Calculated properties

PBEsol on HSE06 geometries run on atomistic model 2 of SiO2 on the (111) surface of silicon, Si dangling bond (backed by three Si, a centre of the Pb family) (charge -1; 0.6 Å into the Si from the interface; nearest its centre are Si at 0.0 Å, Si at 2.4 Å and Si at 2.4 Å) in a stack (remark: atoms' shifts narrowly missed their lab check; one small model of the interface) finished: defect-induced initial-state Si 2p core-level shift for one atom 0.0 Å from the defect center = -1.02 eV, mean initial-state Si 2p core-level shift (CLS) in binding energy due to the defect for 2 atoms at 2.4 Å from its centre (lower in value of 2 inequivalent sets there) = -0.51 eV, defect-induced Si 2p core-level binding energy shift (initial-state approximation, single atom at 2.4 Å from the defect centre, higher-valued of 2 groups there) = -0.47 eV, defect-induced initial-state O 1s core-level shift for one atom 3.4 Å from the defect center = -0.39 eV, defect-induced initial-state O 1s core-level shift for one atom 3.7 Å from the defect center = -0.34 eV, change in Si 2p binding energy on introducing the defect (initial-state model, 5-atom average at 3.8 Å from the defect centre) = -0.37 eV